Task: estimate the DFT-PBEsol result for FeTi2O3Se in Cm.
Answer: mean distance between the O site and its first-shell neighbors 2.106 Å